DFT results

Q: What does r²SCAN give for rhombohedral ordered Mg0.4Zn0.6O [R3m]?
A: The hole mass (harmonic mean over directions) is 0.860 m_e.

Q: What does WC give for trigonal CsTlHfF6 [P3m1]?
A: The hole mass (harmonic mean over directions) is 2.371 m_e, the shear modulus (Hill average) is 9.78 GPa, the Young's modulus (Hill average) is 26.65 GPa, the elastic constant C11 is 45.59 GPa and the elastic constant C12 is 31.93 GPa.

Task: estimate the LDA result for stishovite (SiO2) [P42/mnm].
Answer: hole mass (harmonic mean over directions) 1.223 m_e

Task: estimate the revPBE+D3(BJ) result for As2S3 [C2/m] (remark: doubtful).
Answer: hole mass (harmonic mean over directions) 0.347 m_e

Q: What does revPBE give for tetragonal YSc2AlN4 [I-4m2]?
A: The hole mass (harmonic mean over directions) is 0.341 m_e.

Task: estimate the GGA-PBEsol result for rhombohedral La4Ti3O12 [R-3] (-2.25% biaxial strain in the (0001) plane, other dimensions held) (remark: doubtful).
Answer: hole mass (harmonic mean over directions) 1.161 m_e

Q: What does GGA-PBEsol give for cubic perovskite YAlO3 [Pm-3m]?
A: The hole mass (harmonic mean over directions) is 0.723 m_e, the shear modulus (Hill average) is 148.2 GPa, the Young's modulus (Hill average) is 361.9 GPa, the elastic constant C11 is 404.6 GPa and the elastic constant C12 is 121.9 GPa.

Q: What does GGA-PBEsol give for löllingite-type RuAs2 (-0.75% uniaxial strain along [010]) (remark: doubtful)?
A: The hole mass (harmonic mean over directions) is 0.193 m_e.

Q: What does r²SCAN give for orthorhombic CsYHgSe3 [Cmcm]?
A: The hole mass (harmonic mean over directions) is 0.492 m_e.

Q: What does PBE+D3 give for CaZn2P2 [P-3m1]?
A: The hole mass (harmonic mean over directions) is 0.226 m_e.

Q: What does GGA-PBEsol give for monoclinic ordered Ga0.75Al0.25N [Pm] (at 5 GPa) (remark: doubtful)?
A: The hole mass (harmonic mean over directions) is 0.594 m_e.

Task: estimate the optB88-vdW result for ScN [P63/mmc] (-0.75% biaxial strain in the (0001) plane).
Answer: hole mass (harmonic mean over directions) 0.343 m_e, energy relative to the unstrained cell 1.670 meV/atom and mean in-plane stress, positive in tension -2.698 GPa